Computed values

Formula  System  Functional  Remark  Minimum formation energy among the sites for charge +1 [eV]  Defect formation energy at the lowest-energy site (q = -1, only the hydride counted for q = -1) [eV]
amorphous tin zinc oxide (Sn:Zn = 1:2 in atomic ratio) with interstitial hydrogen  structure 4, 154 atoms per cell, EF = EC, μ = ½E(H2)  HSE06  a learned potential made the glass; not checked against measurements  -1.11  0.82
a-In-Sn-Zn-O (In:Sn:Zn = 3:1:2) containing an H_i defect  structure 6, 145 atoms per cell, EF = EC, μ = ½E(H2)  r2SCAN  a learned potential made the glass; not checked against measurements  -1.41  1.16